First-principles data

Calculations on a (001)-oriented surface of vanadium(V) oxyfluoride (VOF3) in No. 14 (outermost layer F, subsurface O) with r2SCAN+rVV10 yield an outer atoms move out from slab middle (F) of 0.58 Å.
With r²SCAN, we obtain for the (10-11) hexagonal sodium phosphide surface in No. 194 (outermost layer Na, subsurface 2 Na) an outer atoms move out from slab middle (Na) of -0.33 Å.
With r²SCAN, we obtain for the (101) Co3Ni4 surface in No. 139 (outermost layer Ni, subsurface Co, Ni, Co, Ni and Co) an outer atoms move out from slab middle (Ni) of -0.10 Å.
With r²SCAN, we obtain for the (111) CsCl-type RhIn surface (outermost layer half a layer of In, subsurface Rh) an outer atoms move out from slab middle (In) of -0.09 Å.
With r²SCAN, we obtain for the (001) La2RhN3 surface in No. 71 (outermost layer half a layer of RhN, subsurface La) an outer atoms move out from slab middle (Rh) of -0.18 Å and an outer atoms move out from slab middle (N) of -0.04 Å.
Calculations on the (10-11) Mg4PdAu3 surface in No. 166 (outermost layer half a layer of Au, subsurface Mg, Au, Mg and Pd) with r²SCAN yield an outer atoms move out from slab middle (Au) of -0.25 Å.
Calculations on the (150) surface of Sr3Bi2O in Cmcm (ending in O over Bi) with r2SCAN+rVV10 yield an outer atoms move out from slab middle (O) of -0.29 Å.
With r²SCAN, we obtain for the (10-1) SrMg3Ga surface in No. 11 (outermost layer Sr, subsurface Mg) an outer atoms move out from slab middle (Sr) of -0.26 Å.
With r²SCAN, we obtain for the (001) La2RhAl4Ge2 surface in No. 139 (outermost layer La, subsurface Ge) an outer atoms move out from slab middle (La) of -0.14 Å.
With r²SCAN, we obtain for the (0001) Ba4Mn3ScO12 surface in No. 166 (outermost layer half a layer of Sc, subsurface 3 O) an outer atoms move out from slab middle (Sc) of -0.28 Å.
Calculations on the (001) Y6MgIn5 surface in No. 65 (outermost layer half a layer of MgIn2, subsurface 3 Y) with r²SCAN yield an outer atoms move out from slab middle (Mg) of 0.03 Å and an outer atoms move out from slab middle (In) of -0.19 Å.
With r²SCAN, we obtain for the (001) Pd(SeO3)2 surface in No. 14 (outermost layer half a layer of O, subsurface half a layer of O and Se) an outer atoms move out from slab middle (O) of -0.22 Å.